First-principles data

We ran r²SCAN+rVV10 on 3.12 cat.% Al + 3.12 cat.% Gd co-doped tetragonal Hf<sub>0.5</sub>Zr<sub>0.5</sub>O<sub>2</sub> (P42/nmc) with compensating O vacancies on 1.56% of O sites (relaxed lattice parameters and positions (zero stress), one Hf<sub>15</sub>Zr<sub>15</sub>AlGdO<sub>63</sub> SQS, no configurational averaging) and found that its effective CN of Gd is 7.8, its mean interatomic distance from Gd to its bonded neighbors is 2.349 angstrom, its effective CN of O is 3.2 and its mean interatomic distance from O to its bonded neighbors is 2.127 angstrom.